Computed values

compound  symmetry  case  theory  remark  result
bixbyite In2O3  Ia-3  Mo on In's site next to Sn on In's site  r2SCAN  -  pairing energy (Mo_{In}³⁺ + Sn_{In}⁺ -> (Mo_{In}–Sn_{In})⁴⁺, positive = bound) -1.00 eV; pairing energy (Mo_{In}²⁺ + Sn_{In}⁺ -> (Mo_{In}–Sn_{In})³⁺, positive = bound) -0.67 eV; pairing energy (Mo_{In}⁺ + Sn_{In}⁺ -> (Mo_{In}–Sn_{In})²⁺, positive = bound) -0.35 eV
β-gallium oxide  -  C dopant on an O site next to a S dopant on an O site  HSE06  C_O–S_O(+4) may not be converged; the host may rearrange around C_O–S_O(+4)  pairing energy (C_{O}⁴⁺ + S_{O}⁰ -> (C_{O}–S_{O})⁴⁺, positive = bound) -0.75 eV
baddeleyite (zirconia)  -  Y dopant on a Zr site next to a F interstitial defect  PBE0  Y_Zr–F_i(0) can rearrange into a lower defect; the host may rearrange around Y_Zr–F_i(0); Y_Zr–F_i can rearrange into a lower defect; F_i(+1) can rearrange into a lower defect; F_i can rearrange into a lower defect  pairing energy (Y_{Zr}⁻ + Fᵢ⁺ -> (Y_{Zr}–Fᵢ)⁰, positive = bound) 2.07 eV
ordered Hf₀.₅Zr₀.₅O₂  Pc, monoclinic  Al dopant on a Hf site next to a La dopant on a Zr site, ordered alloy  HSE06  Al_Hf–La_Zr(0) can rearrange into a lower defect; the host may rearrange around Al_Hf–La_Zr(0); Al_Hf–La_Zr can rearrange into a lower defect  pairing energy (neutral pair from neutral constituents, positive = bound) 1.44 eV
diamond cubic silicon  -  substitutional Ge impurity next to a Na interstitial defect  HSE06  -  pairing energy (Fermi energy at the valence band edge, positive = bound) 0.06 eV; pairing energy (Fermi energy at mid-gap, positive = bound) 0.06 eV; pairing energy (Fermi energy at the conduction band edge, positive = bound) 0.06 eV; pairing energy (neutral pair from neutral constituents, positive = bound) 0.06 eV
InGaZnO4  P2/m  N on O's site next to a vacancy of In, an ordered alloy  PBE0  -  pairing energy (N_{O}⁰ + V_{In}³⁻ -> (N_{O}–V_{In})³⁻, positive = bound) -0.19 eV
cuprous oxide (Cu₂O)  Pn3̄m, cubic  Cl dopant on an O site next to a H interstitial defect  HSE06  the host may rearrange around Cl_O(-1); the host may rearrange around H_i(-1)  pairing energy (Cl_{O}⁻ + Hᵢ⁻ -> (Cl_{O}–Hᵢ)²⁻, positive = bound) 0.72 eV
disilicon dinitride oxide (Si₂N₂O)  Cmc2₁, orthorhombic  B dopant on a Si site next to a B dopant on a Si site  r2SCAN  -  pairing energy (B_{Si}⁻ + B_{Si}⁰ -> (B_{Si}–B_{Si})⁻, positive = bound) 0.48 eV; pairing energy (B_{Si}⁻ + B_{Si}⁻ -> (B_{Si}–B_{Si})²⁻, positive = bound) -0.86 eV
α-gallium nitride  -  Cd dopant on a Ga site next to a Li dopant on a Ga site  HSE06  the host may rearrange around Cd_Ga–Li_Ga(0)  pairing energy (neutral pair from neutral constituents, positive = bound) 1.05 eV
monoclinic HfO2  P21/c  Mg on Hf's site next to interstitial F  PBE0  Mg_Hf–F_i can rearrange into a lower defect; F_i can rearrange into a lower defect  pairing energy (Mg_{Hf}²⁻ + Fᵢ⁻ -> (Mg_{Hf}–Fᵢ)³⁻, positive = bound) -0.05 eV
alpha-quartz SiO2  P3221  interstitial H next to interstitial H  HSE06  the host may rearrange around H_i–H_i(-2)  pairing energy (Hᵢ⁻ + Hᵢ⁻ -> (Hᵢ–Hᵢ)²⁻, positive = bound) -0.63 eV
rutile germanium dioxide  -  oxygen divacancy  PBE0  v_O–v_O(+4) may not be converged  pairing energy (V_{O}²⁺ + V_{O}²⁺ -> (V_{O}–V_{O})⁴⁺, positive = bound) -0.57 eV
diamond-cubic Ge  Fd-3m  Ga on Ge's site next to a vacancy of Ge  HSE06  -  pairing energy (Ga_{Ge}⁻ + V_{Ge}⁰ + h⁺ -> (Ga_{Ge}–V_{Ge})⁰, positive = bound) 0.71 eV; pairing energy (Ga_{Ge}⁻ + V_{Ge}⁰ -> (Ga_{Ge}–V_{Ge})⁻, positive = bound) 0.57 eV; pairing energy (Ga_{Ge}⁻ + V_{Ge}⁻ -> (Ga_{Ge}–V_{Ge})²⁻, positive = bound) 0.37 eV; pairing energy (Ga_{Ge}⁻ + V_{Ge}²⁻ -> (Ga_{Ge}–V_{Ge})³⁻, positive = bound) 0.12 eV
3C-gallium phosphide  -  vacancy on the Ga sublattice next to a H interstitial defect  HSE06  v_Ga can rearrange into a lower defect  pairing energy (Fermi energy at the valence band edge, positive = bound) 1.60 eV; pairing energy (Fermi energy at mid-gap, positive = bound) 2.84 eV; pairing energy (Fermi energy at the conduction band edge, positive = bound) 0.95 eV; pairing energy (neutral pair from neutral constituents, positive = bound) 3.23 eV
hexagonal boron nitride  -  Be dopant on a B site next to a vacancy on the B sublattice  HSE06  Be_B–v_B can rearrange into a lower defect; v_B can rearrange into a lower defect  pairing energy (Fermi energy at mid-gap, positive = bound) 0.02 eV
rutile TiO2  P42/mnm  Ga on Ti's site next to interstitial H  HSE06  sensitive to the host's soft mode  pairing energy (Ga_{Ti}⁻ + Hᵢ⁺ -> (Ga_{Ti}–Hᵢ)⁰, positive = bound) 0.11 eV; pairing energy (Ga_{Ti}⁻ + Hᵢ⁰ -> (Ga_{Ti}–Hᵢ)⁻, positive = bound) 0.12 eV